Calculated properties

- fcc Ir(111) / ~10 Å melt-quenched Ti3SiN4 / fcc Ir(111) junction, E_min of 3 small samples, layers bottom to top, close-packed rows parallel, leads mutually aligned: PBEsol (remark: the same calculation in r2SCAN missed its lab check; a learned potential made the glass; the film has at least partly crystallized) minimum rigid work of separation over all cuts 4.32 J m⁻², work of separation with relaxation, at the weakest rigid cut 4.15 J m⁻², rigid-cut work of separation, lower Ir/Ti3SiN4 5.46 J m⁻², rigid W_sep at the Ti3SiN4/upper Ir interface 4.67 J m⁻²
- SiO2 in P41212, brittle cleavage parallel to the (001) crystallographic plane, α-cristobalite structure, cut between atomic planes 0.79 Å apart, with O outermost on both sides: r2SCAN+rVV10 on r2SCAN geometries (remark: not checked against measurements) sum of the unrelaxed surface energies of the two cleavage faces (γ_1 + γ_2) 6.25 J m⁻², rigid-block cohesive strength estimated at the separation of maximum traction in r2SCAN 49.6 GPa